Simulation summary

PET-OMAD-S (machine-learned potential) predicts that Hf3Ga3Al2 (space group Pmmm) has a formation energy of -0.44 eV per atom.
PBEsol gives Al3 Ga1 P1 Sb3 (space group R3m) a formation energy of -0.13 eV per atom.
PET-OMat-S (machine-learned potential) predicts that Ag1 Sb1 Se2 (space group R-3m) has a formation energy of -0.18 eV per atom. In experiments on Ag1 Sb1 Se2 (Fm-3m), the formation enthalpy is -0.236 eV/atom (298 K, EMF).
SCAN gives Ga2 In3 Sb5 (space group C2) (remark: doubtful: it includes the strain energy of another functional's geometry) a formation energy of -0.17 eV per atom.